DFT results

- monoclinic HfO2, Mo interstitial, net spin 2 μB at charge +4 and 1 μB at charge +3: HISS (remark: the spin is unsure; an unsure charge correction; the host also self-traps holes; such barriers missed their lab check, and real ones can be far lower) classical hole trapping barrier from configuration-coordinate potential energy curves, defect charge +3 before capture 0.68 eV, Marcus activation energy for hole capture by the defect in charge state +3 0.64 eV